With ωB97M-V//ωB97X-D3(BJ), we obtain for gaseous SiF2(OH) (name: difluoro(hydroxo)silicon) a positive-ion energy change on relaxing from the neutral's geometry of -1.52 eV and a ΔE_relax (anion, neutral geometry → anion geometry) of -0.78 eV.
Calculations on wurtzite AlN with 50% Ga on the cation sublattice (stress-free, Al24Ga24N48 SQS supercell, one configuration) with r2SCAN+rVV10 (remark: this method missed its lab check) yield a thickness-extensional coupling factor squared, k_t² of 3.2 %.
Calculations on the reaction 1/2 Cl2(g) → Cl(surface) on monolayer MoS2, after adsorbing 11.5 Cl per nm² (1.40 nm² cell) with HSE06//r2SCAN+rVV10 (remark: not checked against measurements; a rebuilt layer, which a real surface needn't reach) yield a cumulative average reaction energy up to this coverage, starting from zero of 0.30 eV and a ΔEr averaged over the coverage interval starting at 8.6 nm⁻² and ending at this coverage of 0.09 eV.
With RPA@PBEsol//r2SCAN+rVV10, we obtain for the reaction HCl(g) → HCl(surface, split or whole) on β-Si3N4(10-10) with 1.5 HCl/nm² adsorbed on the bare surface (cell area 1.32 nm²) (remark: not checked against measurements; a rebuilt layer, which a real surface needn't reach) a cumulative average reaction energy up to this coverage, starting from zero of -4.18 eV.